Calculated properties

Formula; Symmetry; System; Theory; Remark; Surface energy [J/m²]
Al₃SmSrO₇(131) surface; #35; -; DFT (r2SCAN); -; 1.41
MgBi₄Te₇(10-12) surface; #164; -; r2SCAN+rVV10; -; 0.47
copper silver sulfide(010) surface; #62; -; DFT (r2SCAN); perhaps lowered by a distortion; 0.33
OsEr₂(010) surface; #62; -; DFT (r2SCAN); -; 1.26
Fe₂LuSi₂(116) surface; #139; -; DFT (r2SCAN); -; 1.89
pyroxene-type GaBiO₃(010) surface; -; -; DFT (r2SCAN); may be polar; 1.99
In₂Ni₃S₂(0001) surface; #166; no spin; DFT (r2SCAN); -; 0.59
Ni₂₁La₂B₆(110) surface; #225; -; DFT (r2SCAN); -; 1.84
BiSc₂Se(10-12) surface; #187; -; DFT (r2SCAN); -; 0.82
CdZn4O5; I-4m2; (101) surface; DFT (r2SCAN); may be polar; 1.19
IrGa3; P42/n; (201) surface; DFT (r2SCAN); perhaps lowered by a distortion; 0.87
AgCu₄Sm(100) surface; #216; -; DFT (r2SCAN); -; 1.46
α-Ti₂Se(010) surface; -; -; r2SCAN+rVV10; -; 1.72
Sc₆YLa₁₇O₃₆(001) surface; #1; -; DFT (r2SCAN); -; 1.05
CdIn2Se4; I-42m; (103) surface; r2SCAN+rVV10; -; 0.55
As₂Se₂S(001) surface; #62; -; r2SCAN+rVV10; -; 0.33
InTeS(110) surface; #14; -; r2SCAN+rVV10; -; 0.32
Cu₉Mg₂Sr(10-10) surface; #194; -; DFT (r2SCAN); -; 1.14
AlAg₂Sr₂(331) surface; #43; -; DFT-PBEsol; -; 0.71
HfMn6Sn6; P6/mmm; (10-11) surface; RPBE; -; 0.94
ZrSc₂N₂(011) surface; #71; -; DFT (r2SCAN); -; 1.65
ordered Mg₀.₅Hg₀.₅Se(110) surface; #122; -; DFT (r2SCAN); -; 0.35
Ir₂HfMg(111) surface; #225; -; DFT-PBEsol; -; 2.65
MgAg₂GeTe₄(001) surface; #121; -; r2SCAN+rVV10; may be polar; 0.80
SnV₃(130) surface; #63; -; DFT (r2SCAN); -; 1.71
CaSe3; P-421m; (221) surface; DFT (r2SCAN); may be polar; 0.29
CuHf₂Si₄(150) surface; #63; -; DFT (r2SCAN); -; 1.86
GaV₅C₂(012) surface; #71; -; DFT (r2SCAN); -; 2.72
Pd₆FeMn(112) surface; #123; -; DFT (r2SCAN); -; 1.60
ordered Sn₀.₇₅Ge₀.₂₅(112) surface; #115; -; r2SCAN+rVV10; -; 0.86
ZnIn2Se4; I-4; (101) surface; DFT (r2SCAN); -; 0.54
Fe2Al3; I4/mmm; (001) surface; DFT (r2SCAN); -; 1.21